1. CaClI (No. 12): HSE06+D3(BJ) (remark: doubtful) hole mass (harmonic mean over directions) 1.231 m_e